When Cl diffusion along the coincidence interface of Cu(111) with O-terminated α-quartz SiO2(0001) (4:1 surface unit cells, twist angle 0°, in-plane strain in SiO2 of 2.8% and 2.8%) is calculated with RPBE (remark: the same calculation in r2SCAN missed its lab check; an idealized interface), the migration barrier of the pair of substitutional Cl and a vacancy on Cu sites (along [-101]) is 1.49 eV and the migration barrier of the pair of substitutional Cl and a vacancy on Cu sites (along [1-21]) is 1.49 eV. We ran RPBE on Cl diffusion along the Σ19 (331)[1-10] symmetric tilt grain boundary in fcc Cu (remark: the same calculation in r2SCAN missed its lab check) and found that its migration barrier of the pair of substitutional Cl and a vacancy on Cu sites (along [1-10]) is 0.70 eV, its migration barrier of the pair of substitutional Cl and a vacancy on Cu sites (along [11-6]) is 0.84 eV, its migration barrier of the Cl interstitial or interstitialcy (along [1-10]) is 0.25 eV and its migration barrier of the Cl interstitial or interstitialcy (along [11-6]) is 0.82 eV.